{"compound": "AsPtSb", "space_group": "P2_13", "method": "r2SCANh", "net moment [μB/atom]": 0.00}
{"compound": "Mn2TiO6", "space_group": "Cm", "method": "r2SCAN+U", "remark": "the magnetic order is undecided", "net moment [μB/atom]": 0.44}
{"compound": "BeCN2", "space_group": "Cc", "method": "rev-vdW-DF2", "net moment [μB/atom]": 0.00}
{"compound": "H3NiSm", "space_group": "Cmcm", "method": "r2SCAN", "remark": "4f moments left out", "net moment [μB/atom]": 0.17}
{"compound": "B8V3", "space_group": "Fmmm", "method": "r2SCAN", "net moment [μB/atom]": 0.00}
{"compound": "Lu4HfGe2O12", "space_group": "P-1", "method": "HSE06", "net moment [μB/atom]": 0.00}
{"compound": "magnesium silicide", "space_group": "P4_2/mnm", "method": "r2SCAN", "net moment [μB/atom]": 0.00}
{"compound": "La3Mg2Nb3O14", "space_group": "P1", "method": "r2SCAN", "net moment [μB/atom]": 0.00}
{"compound": "MoZn7", "space_group": "Fm-3m", "method": "r2SCAN", "net moment [μB/atom]": 0.00}
{"compound": "Au2CaSi2", "space_group": "I4/mmm", "method": "r2SCAN", "net moment [μB/atom]": 0.00}
{"compound": "Cs2PtC18H18Cl6", "space_group": "P-3m1", "method": "r2SCAN+rVV10", "net moment [μB/atom]": 0.00}
{"compound": "silver(II) oxide", "space_group": "Pm-3n", "method": "r2SCAN", "net moment [μB/atom]": 0.00}
{"compound": "B12Ta5Tm", "space_group": "P6/mmm", "method": "r2SCAN", "remark": "4f moments left out", "net moment [μB/atom]": 0.00}
{"compound": "Ti4Nb3Al", "space_group": "Im-3m", "method": "r2SCAN", "net moment [μB/atom]": 0.00}
{"compound": "La3O2Sn", "space_group": "I4/mmm", "method": "r2SCAN+rVV10", "net moment [μB/atom]": 0.00}
{"compound": "CdGa3P5Si", "space_group": "C222_1", "method": "r2SCAN", "net moment [μB/atom]": 0.00}
{"compound": "C4IrSc3", "space_group": "Immm", "method": "r2SCAN", "net moment [μB/atom]": 0.00}
{"compound": "Y2BeO4", "space_group": "Pnma", "method": "r2SCAN", "net moment [μB/atom]": 0.00}
{"compound": "BiPd3Te2", "space_group": "P63/mmc", "method": "r2SCAN+rVV10", "net moment [μB/atom]": 0.00}
{"compound": "boron arsenide", "space_group": "P4_2/mnm", "method": "r2SCAN", "net moment [μB/atom]": 0.00}
{"compound": "Pb2Sb2O7", "space_group": "Ima2", "method": "r2SCAN", "net moment [μB/atom]": 0.00}
{"compound": "AsBiPbS", "space_group": "R3m", "method": "rev-vdW-DF2", "net moment [μB/atom]": 0.00}
{"compound": "Pt3S2", "space_group": "Cmmm", "method": "r2SCAN+rVV10", "net moment [μB/atom]": 0.00}
{"compound": "Zr3N2", "space_group": "Immm", "method": "r2SCAN", "net moment [μB/atom]": 0.00}